First-principles data

[DFT (PBEsol)] CuF2 [P42/mnm]: magnetization M = 0.0 Bohr magnetons per atom
[RPBE] VHfSSe3 [#156], +2% uniaxial deformation along [11-20]: magnetization M = 0.2 Bohr magnetons per atom
[DFT (PBEsol)] iron arsenide [#194], in the FeSb lattice: magnetization M = 1.0 Bohr magnetons per atom
[PBE+U] K2Co2Ge2O7 [#40]: magnetization M = 0.0 Bohr magnetons per atom
[TPSS] TiRuO4 [#14]: magnetization M = 0.3 Bohr magnetons per atom
[DFT-LDA] Pd2Ni5 [R-3m], spins ferromagnetic: magnetization M = 0.6 Bohr magnetons per atom
[DFT (PBE)] RuCoPdNi [#47], (001) biaxial strain, ε = -3%: magnetization M = 1.0 Bohr magnetons per atom
[r2SCAN meta-GGA] BiInMn2O6 [R3]: magnetization M = 0.8 Bohr magnetons per atom
[SCAN] VGe3 [#223], +0.8% uniaxial deformation along [111]: magnetization M = 0.5 Bohr magnetons per atom
[DFT (PBEsol)] wolframite nickel tungstate, +3% uniaxial deformation along [100] (remark: not the ground state): magnetization M = 0.3 Bohr magnetons per atom
[DFT (PBEsol)] La2CoSnO6 [#123] (remark: doubtful): magnetization M = 0.1 Bohr magnetons per atom
[DFT (PBEsol)] HFeSe2 [#58]: magnetization M = 0.2 Bohr magnetons per atom
[DFT-LDA] Sr2TiRuO6 [#123]: magnetization M = 0.0 Bohr magnetons per atom
[PW91] cubic SrVO3, (111) biaxial strain, ε = +1%: magnetization M = 0.0 Bohr magnetons per atom
[DFT-LDA] LaNdO3 [#156], (0001) biaxial strain, ε = +1.6%: magnetization M = 0.6 Bohr magnetons per atom
[DFT (PBEsol)] Ta4Co6RhCu [#8], under 4.5 GPa pressure: magnetization M = 0.2 Bohr magnetons per atom
[DFT (PBEsol)] AgCuMn2As2 [#25]: magnetization M = 0.0 Bohr magnetons per atom
[DFT (PBE)] Fe3PtNi3 [#160], under biaxial strain of +2.4% in the (0001) plane, other dimensions fixed: magnetization M = 1.5 Bohr magnetons per atom
[r²SCAN0] lead iron tantalate [#225]: magnetization M = 0.5 Bohr magnetons per atom
[DFT (PBE)] Li2MnFeO4 [#3], under biaxial strain of -1.5% in the (001) plane, other dimensions fixed: magnetization M = 0.0 Bohr magnetons per atom
[LAK] Fe2PtPd3Ni2 [#38]: magnetization M = 1.2 Bohr magnetons per atom
[DFT (PBE)] ordered VMoS0.5Se3.5 [#156]: magnetization M = 0.1 Bohr magnetons per atom
[r2SCAN meta-GGA] MnVCrO4 [#15]: magnetization M = 0.0 Bohr magnetons per atom
[DFT (PBE)] HfZrVN3 [#44], (001) biaxial strain, ε = +1%: magnetization M = 0.3 Bohr magnetons per atom
[DFT (PBE)] TiCrSe2 [#164] (remark: doubtful): magnetization M = 1.0 Bohr magnetons per atom
[DFT (PBE)] Mo6Mn2Co4C [Fd-3m]: magnetization M = 0.2 Bohr magnetons per atom
[DFT (PBE)] SrZrNi10 [#191]: magnetization M = 0.2 Bohr magnetons per atom
[PBE+U] La2MnIrO6 [#14]: magnetization M = 0.4 Bohr magnetons per atom
[r2SCAN meta-GGA] CaFeH3 [#221]: magnetization M = 0.2 Bohr magnetons per atom
[LAK] beta-NiMn: magnetization M = 2.5 Bohr magnetons per atom
[DFT (PBEsol)] Li2VSe2 [#42], (001) biaxial strain, ε = +1%: magnetization M = 0.6 Bohr magnetons per atom
[LAK] Fe4Co3Pt [#65], +2% uniaxial deformation along [010]: magnetization M = 2.3 Bohr magnetons per atom